r2SCAN meta-GGA predicts that Os₂Sc₃B (space group No. 227) has an atomic volume of 16.7 Å³ per atom.